Computed values

ordered Hg0.5Cd0.5Te (space group P-4m2), S at an interstitial site | r2SCAN | binding energy of one added S atom: -0.94 eV | volume that one added S atom takes up: 20.3 Å³ | change of the cell's net moment with one S atom added: 0.00 μB
HoMoO4Cl (space group C2/m) | r2SCAN+rVV10 | volume: 17 Å³/atom
FeGa2Se4 (space group P-42m) | r2SCAN | energy of formation: -0.6 eV/atom
Rb16Fe15VF48 (space group Fmmm) | r2SCAN+U | largest atomic moment: 3.46 μB | magnetisation: 0.07 T | lead of parallel spins over the best other order: -29 meV per magnetic atom